According to DFT (r2SCAN), interstitial B in Sc6IrO12 in R-3 (remark: may include the filling of a band) has a binding energy of a single interstitial B atom of 3.62 eV.